DFT results

According to PET-OMat-S (machine-learned potential), Zn2SbNi3O8 (R-3m) (remark: not the ground state) has a Hill-averaged shear modulus G_H of 61.92 GPa, a VRH-averaged elastic modulus E of 163.0 GPa, an elastic tensor component C11 of 230.2 GPa, an elastic tensor component C12 of 111.6 GPa, an elastic tensor component C13 of 92.29 GPa and an elastic tensor component C33 of 280.9 GPa. At the DFT (r2SCAN) level, ordered CdSe0.25Te0.75 (P3m1) (on the lattice of Cd4STe3) shows a Hill-averaged shear modulus G_H of 13.24 GPa, a VRH-averaged elastic modulus E of 36.37 GPa, an elastic tensor component C11 of 66.33 GPa, an elastic tensor component C12 of 41.32 GPa and an elastic tensor component C13 of 34.62 GPa. At the GFN1-xTB (tight binding) level, TiSi3C4 (Amm2) shows a Hill-averaged shear modulus G_H of 95.83 GPa, a VRH-averaged elastic modulus E of 244.8 GPa, a ν (Hill average) of 0.277, an isotropic aggregate V_P of 9.698 km/s and a shear sound speed (polycrystalline) of 5.385 km/s. At the DFT (PBEsol) level, Sr2Rh2Pt (Immm) shows an electronic density of states near the Fermi level (within about 0.2 eV) of 0.759 states/eV per atom.